[SCAN+rVV10] Ruddlesden-Popper Ba2ZrO4 (I4/mmm), Bi substituting for Ba, 1 in 10 (remark: doubtful: it includes the strain energy of another functional's geometry): substitution energy = 6.0 eV
[TM] Ba2SrGe6 (Immm): density of states within about 0.4 eV of the Fermi energy = 0.325 states/eV per atom
[SCAN] A15 Cr3Si, point defect Na_Si, 1/8 substitution: density of states within about 0.4 eV of the Fermi energy = 0.673 states/eV per atom
[MACE-MPA-0 (machine-learned potential)] tetragonal Pt2NiAg (P4/mmm): Hill-averaged shear modulus G_H = 58.04 GPa, polycrystalline Young's modulus (Hill) = 156.1 GPa, elastic tensor component C11 = 288.1 GPa, elastic tensor component C12 = 86.82 GPa, elastic tensor component C13 = 139.4 GPa, elastic tensor component C33 = 205.4 GPa
[DFT (PBEsol)] monoclinic LuBiO3 (Cc), point defect Sb_Bi (3-fold site), 1/8 substitution: calculated width of the largest electronic gap close to E_F = 2.730 eV, calculated gap between the highest occupied and lowest unoccupied levels = 2.730 eV
[DFT (r2SCAN)] triclinic YSe2 (P-1): B_0 = 63 GPa
[DFT (PBEsol)] trigonal BaSi2, point defect Ta_Ba, with 16.7% tantalum: density of states within about 0.4 eV of the Fermi energy = 0.479 states/eV per atom
[DFT (r2SCAN)] ferroelectric LiTaO3 (R3c), point defect Nb_Li, 1/8 substitution: total spin magnetic moment of the cell = 2 μB
[DFT (LDA)] MgAu14Cu (P4/mmm), Ag substituting for Au (site 4 of 5), 1 in 28: density of states within about 0.4 eV of the Fermi energy = 0.291 states/eV per atom
[DFT (LDA)] hexagonal WMo2Te6 (P-6m2), neutral point defect V_Te (site 2 of 3), supercell of 36 atoms: calculated gap between the highest occupied and lowest unoccupied levels = 0.146 eV
[DFT (PBEsol)] monoclinic Mg3Hf2ZrN6 (C2/m): mean atomic volume = 11 A^3/atom
[DFT (r2SCAN)] trigonal HfNb2VN4 (P3m1), neutral point defect N_i, 32-atom supercell, referenced to the pure elements: formation energy E_f = 4.5 eV
[MS1] rhombohedral Mo2CrMn3 (R-3m), neutral point defect Mn_Mo, supercell of 24 atoms (remark: doubtful): density of states within about 0.4 eV of the Fermi energy = 1.011 states/eV per atom, spin polarisation near the Fermi level = -6.63 %, total spin magnetic moment of the cell = 8.829 μB, largest local spin magnetic moment μ_spin = 3.301 μB
[HSEsol] rhombohedral Ba2AgSi (R3m), (11-20) slab, 6.8-Å-thick slab: calculated VBM–CBM gap = 0.0 eV
[DFT (PBEsol)] orthorhombic IrRh2Co4 (Imm2): net magnetic moment μ = 0.9 μB/atom
[DFT (PBEsol)] TiSnS3Se, neutral point defect Sn_Ti (next to 4 S and 2 Se) in a sheet, 36-atom supercell, referenced to the pure elements: formation energy E_f = 2.8 eV
[DFT (r2SCAN)] rhombohedral In2S3 (R-3c), (11-20) slab, 13.1-Å-thick slab: valence band maximum below the vacuum level = 6.5 eV
[AM05] YFe4Sn6, (001) film, approximately 9 Å thick, indexed in the ordered unit cell, with Pb on the outermost Sn sites: net magnetic moment μ = 0.6 μB/atom
[DFT (PBEsol)] triclinic Cu3Nb2O8 (P-1), (010) slab, 14.4-Å-thick slab (remark: not the ground state): density of states within about 0.2 eV of the Fermi energy = 0.328 states/eV per atom, spin polarisation near the Fermi level = -43.05 %, largest local spin magnetic moment μ_spin = 0.554 μB
[hybrid DFT (HSE06)] hexagonal CaAuAs (P6_3mc), neutral point defect As_Au, 24-atom supercell, referenced to the pure elements (remark: doubtful: it includes the strain energy of another functional's geometry): formation energy E_f = 1.7 eV
[DFT (PBEsol)] hexagonal CePd2In (P6_3/mmc), (10-10) slab, 4.0-Å-thick slab: specific surface energy = 1.6 J m-2
[hybrid DFT (HSE06)] cubic CaHe2ZrF6 (Fm-3m), (110) slab, 12.1-Å-thick slab: valence band maximum below the vacuum level = 10.3 eV
[DFT (PBEsol)] rhombohedral Sr2SbBr (R-3m), (11-20) slab, 9.5-Å-thick slab: E_vac − E_CBM = 2.9 eV
[HISS] In2PSb, (110) film, ~9 Å thick: calculated direct gap E_g,dir = 1.935 eV